DFT results

Within ωB97M-V/SMD//B3LYP-D4 with 12 explicit outer waters, the anation of [Ru(H2O)6]³⁺ by CH3S⁻ in aqueous medium to yield [Ru(CH3S)(H2O)5]²⁺ and H2O (ligand, in any protonation state: methanethiolate) (remark: this method missed its lab check; the method's mean absolute error on like measurements is 1.8 log units; a structure keeps a stray imaginary mode) is found to have a decadic logarithm of the complexation constant at 25 °C of 16.2 and a ΔrG° at 25 °C of -92.7 kJ/mol.
the aqueous equilibrium [Pb(H2O)6]²⁺ + C2H6O7P2²⁻ ⇌ [Pb(C2H6O7P2)(H2O)3] + 3 H2O (ligand, in any protonation state: 1-hydroxyethane-1,1-diphosphonate) was studied in r2SCAN-D4/SMD//B3LYP-D4 with no outer waters (remark: the same calculation in ωB97M-V/SMD missed its lab check; the method's mean absolute error on like measurements is 8.8 log units), where its decadic logarithm of the complexation constant at 25 °C equals 14.5.
Within ωB97M-V/SMD//B3LYP-D4 with no outer waters, the aqueous conversion of [Au(H2O)2]⁺ and C2H7NO into [Au(C2H7NO)(H2O)]⁺ and H2O (ligand, in any protonation state: ethanolamine) (remark: this method missed its lab check; the method's mean absolute error on like measurements is 8.1 log units) is found to have a decadic logarithm of the complexation constant at 25 °C of 13.7 and a ΔrG° at 25 °C of -78.2 kJ/mol.
Within LC-ωPBE-D3(BJ)/SMD//B3LYP-D4 with no outer waters, the aqueous equilibrium [Cd(HO2)2(H2O)4] + HO2⁻ ⇌ [Cd(HO2)3(H2O)2]⁻ + 2 H2O (ligand, in any protonation state: peroxide) (remark: the same calculation in ωB97M-V/SMD missed its lab check; the method's mean absolute error on like measurements is 8.8 log units) is found to have a decadic logarithm of the complexation constant at 25 °C of 7.5.
the reaction [PdCl3(H2O)]⁻ + Cl⁻ ⇌ [PdCl4]²⁻ + H2O in aqueous solution was studied in ωB97M-V/C-PCM//B3LYP-D4 with no outer waters (remark: the same calculation in ωB97M-V/SMD missed its lab check), where its decadic logarithm of the complexation constant at 25 °C equals 3.9.
the aqueous equilibrium [Ni(H2O)6]²⁺ + C2H3O3⁻ ⇌ [Ni(C2H3O3)(H2O)4]⁺ + 2 H2O (ligand, in any protonation state: glycolate) was studied in PBE0-D3(BJ)/SMD//B3LYP-D4 with 12 explicit outer waters (remark: the same calculation in ωB97M-V/SMD missed its lab check; the method's mean absolute error on like measurements is 2.2 log units), where its decadic logarithm of the complexation constant at 25 °C equals 9.1.
the aqueous equilibrium [Sn(H2O)5]²⁺ + C5H7O2⁻ ⇌ [Sn(C5H7O2)(H2O)2]⁺ + 3 H2O (ligand, in any protonation state: acetylacetonate) was studied in ωB97M-V/SMD//B3LYP-D4 with 12 explicit outer waters (remark: this method missed its lab check; the method's mean absolute error on like measurements is 1.8 log units), where its decadic logarithm of the complexation constant at 25 °C equals 6.2 and its ΔrG° at 25 °C equals -35.3 kJ/mol.